DFT results

* the reaction MoI* + H* → Mo* + HI* on Mo(111): non-spin-polarized r²SCAN+rVV10//rev-vdW-DF2 in VASP (remark: the same calculation in rev-vdW-DF2 missed its lab check; these minima needn't be the lowest) intrinsic forward barrier from the minimum immediately before the transition state 2.734 eV
* reaction AlH2(N(CH3)3)* → AlH2* + N(CH3)3* on D023-ZrAl3(110): non-spin-polarized r²SCAN+rVV10//rev-vdW-DF2 in VASP (remark: the same calculation in rev-vdW-DF2 missed its lab check; these minima needn't be the lowest) intrinsic forward barrier from the minimum immediately before the transition state 0.778 eV, reverse activation barrier from the local minimum immediately after the transition state 0.431 eV